Task: estimate the DFT-HSE06 result for InAl2C (P63/mmc) (at 4 GPa).
Answer: computed Eg 0.0 eV

Q: What does DFT-HSE06 give for In3AgSb2Te2 (P-4m2)?
A: The computed Eg is 0.5 eV.

Q: What does BLYP give for CuLuBaS2Se (Cmcm)?
A: The computed Eg is 1.1 eV.

Task: estimate the r²SCAN+D3(BJ) result for Li2TeCl6 (P-31m) (+3% uniaxial strain along [1-100]).
Answer: computed Eg 2.9 eV

Task: estimate the DFT (LDA) result for IrNb (P4/mmm) (+1% uniaxial strain along [001]).
Answer: computed Eg 0.0 eV
As measured, unstrained IrNb (phase not stated) has a band gap of 0 eV (a metal, no gap).

Task: estimate the DD-RSH-CAM result for monoclinic CBr4 (at 2 GPa).
Answer: computed Eg 4.8 eV

Task: estimate the SCAN0 result for C4H7BrClNS2 (Cc).
Answer: computed Eg 4.5 eV

Task: estimate the BEEF-vdW result for Au5Ni4 (C2/m) (spins ferromagnetic).
Answer: computed Eg 0.0 eV

Q: What does HISS give for C34H44 (P-1) (at 1 GPa)?
A: The computed Eg is 2.3 eV.

Task: estimate the TPSSh result for Cd3MnMg4S4Te4 (Cm) (+3% uniaxial strain along [010]).
Answer: computed Eg 2.1 eV

Q: What does DFT-HSE06 give for ZnNi6Zr (P-6m2) (on the lattice of TiNi6Zn)?
A: The computed Eg is 0.0 eV.

Q: What does DFT-r2SCAN give for InCu3SrS4 (Ama2)?
A: The computed Eg is 1.0 eV.

Task: estimate the DFT-HSE06 result for Pd7Fe (I4/mmm).
Answer: computed Eg 0.0 eV

Q: What does DFT-r2SCAN give for P2Te3 (P-3m1) (on the lattice of As2Te3)?
A: The computed Eg is 0.0 eV.

Task: estimate the mBJ result for zinc-blende BeS (F-43m) (+1.5% biaxial strain in the (111) plane).
Answer: computed Eg 4.3 eV
When unstrained BeS (F-43m) is measured, the band gap is 5.5 eV.

Task: estimate the B3PW91 result for In2SnI6 (R3).
Answer: computed Eg 2.7 eV

Task: estimate the DFT (LDA) result for CdHg3S4 (Amm2).
Answer: computed Eg 0.0 eV

Task: estimate the DFT-HSE06 result for RuYbO3 (Pnma) (remark: doubtful).
Answer: computed Eg 0.9 eV

Q: What does optB88-vdW give for Ag2GeTe3 (Cmc21) (-1.5% biaxial strain in the (100) plane) (remark: doubtful: the gap is so narrow that the bands may be crossed or inverted)?
A: The computed Eg is 0.1 eV.
Experiment gives unstrained Ag2GeTe3 (phase not stated) a band gap of 0.25 eV (electrical).

Q: What does GW (G0W0 from r²SCAN) give for Ga6S2OSe6 (Imm2) (on the lattice of Al6S2OSe6)?
A: The computed Eg is 3.1 eV.

Q: What does DFT-HSE06 give for Zr2Ir3CuSi4 (P-4m2) (+3% biaxial strain in the (001) plane)?
A: The computed Eg is 0.0 eV.

Task: estimate the vdW-DF2 result for Hg3Ni2Zr (P6/mmm).
Answer: computed Eg 0.0 eV

Q: What does B3LYP give for CuScP2Se6 (P-31c)?
A: The computed Eg is 2.2 eV.

Q: What does evGW@r²SCAN give for AgKO2 (Pmmm)?
A: The computed Eg is 3.4 eV.

Task: estimate the r²SCAN+D3(BJ) result for TaSn2S6 (R-3).
Answer: computed Eg 0.0 eV

Q: What does DFT (LDA) give for SnGeSe2 (Pmn2_1) (-0.5% uniaxial strain along [100])?
A: The computed Eg is 0.4 eV.

Task: estimate the DFT-PBEsol result for AlAgMg2Te4 (I-42m) (-1% biaxial strain in the (100) plane).
Answer: computed Eg 1.7 eV

Task: estimate the B3LYP result for HgZnSe2 (P2_1/m).
Answer: computed Eg 1.5 eV

Task: estimate the rMS-RPBEl result for Co4Cr (I4/m) (remark: doubtful).
Answer: computed Eg 0.0 eV

Q: What does DFT-PBEsol give for MnAl (Pm-3m) (+0.75% uniaxial strain along [111])?
A: The computed Eg is 0.0 eV.

Q: What does DFT-PBEsol give for Cu3CoNi4O8 (R-3m) (on the lattice of Pd4CoCu3O8)?
A: The computed Eg is 0.0 eV.

Task: estimate the DFT-HSE06 result for Ga3SbN2As2 (Pm).
Answer: computed Eg 0.0 eV